First-principles data

When a surface Zr atom (bonded to 6 O, and to N of the adsorbate; 1.4 Å below the adsorbate-free surface's top heavy atom; one of 2 alike) beside intact adsorbed benzotriazole on pristine monoclinic ZrO2(-111) (at a coverage of 0.75/nm²) is calculated with PBEsol ΔSCF on r²SCAN+rVV10 geometries (remark: its lab check passed, but had no case like this; its calibration, in a metal, may not carry over; less sure for a transition metal in a compound), the binding energy Eb of the zirconium 3d5/2 level with respect to the vacuum level of the surface without adsorbates (calibrated to one measured line) is 186.48 eV.